{"formula": "Mg2(OH)3Cl", "sg": "Pmn21, no. 31", "case": "species: H2O", "xc": "r²SCAN+rVV10", "H2O release energy [eV per molecule]": 1.16, "first-step weight loss due to H2O release [%]": 13.3}
{"formula": "LiOH·H2O", "sg": "Pm, no. 6", "case": "species: H2O, start: crystal", "xc": "r²SCAN+D4", "remark": "the crystal is unstable", "H2O release energy [eV per molecule]": 0.69}